Computed values

* wurtzite AlN in P63mc, Sc on Al's site next to a vacancy of Al, charge 0, spin 3/2, about Cs symmetry, nucleus: Al with 4 N at 1.88 to 1.89 Å, 1.89 Å from the atom with the most spin, mean of 2 alike: PBEsol on HSE06 geometries aluminum-27 nuclear quadrupole coupling eQV_zz/h 2.88 MHz, Voronoi atomic spin population ρ 0.006 electrons
* sapphire (aluminum oxide), substitutional Mg impurity at the Al site paired with a substitutional Ca impurity at the Al site (Mg_Al–Ca_Al), charge -1, spin 1/2, about C1 symmetry, nucleus: Al with 6 O at 1.82 to 1.98 Å, 1.92 Å from the atom with the most spin: DFT-HSE06 aluminum-27 nuclear quadrupole coupling eQV_zz/h 3.84 MHz, EFG asymmetry parameter η 0.23, Voronoi atomic spin population ρ -0.008 electrons, net s-electron spin within the atom's projector augmented-wave sphere -0.002 electrons, local p-channel spin population (PAW-sphere projection) -0.004 electrons, integrated d spin density inside the atomic PAW sphere -0.002 electrons